HSE06+SOC run on Cs3RbBr4 (I4/mmm), neutral Rb interstitial, 32-atom cell (remark: doubtful: the cells may be in different spin or electronic states, so their differences needn't come from the stated change) finished: computed largest energy gap near the Fermi level = 4.900 eV
B3PW91 run on double perovskite Ca₂NiWO₆, S_O (site 3 of 3), 1 in 24 finished: computed largest energy gap near the Fermi level = 3.300 eV, computed occupied-unoccupied gap = 3.300 eV, total magnetic moment per cell = 8 μB, maximum spin magnetic moment on a single atom = 1.719 μB